Ti diffusion along the Rh(111)/N-terminated TiN(111) coincidence interface, near-coincidence 16:13 cell, rotated through 13.9°, TiN layer under -0.4% and -0.4% in-plane strain by r²SCAN (remark: this method missed its lab check; an idealized interface) => migration barrier of the pair of substitutional Ti and a vacancy on Rh sites (along [-101]) 1.96 eV, migration barrier of the pair of substitutional Ti and a vacancy on Rh sites (along [1-21]) 1.96 eV